Simulation summary

TaNb2C3 [Immm]
functional: PW91
V/N: 11.3 Å^3/atom

Ga3PSb2 [Imm2]
functional: PBE+D3
V/N: 26.2 Å^3/atom

tetragonal Fe7Co3Pd3Ni [P4mm], +2.4% equibiaxial strain in (001)
functional: MACE-MPA-0 (machine-learned potential)
V/N: 12.9 Å^3/atom

trigonal Au7GeSi [P3m1]
functional: PET-OMat-S (machine-learned potential)
V/N: 17.9 Å^3/atom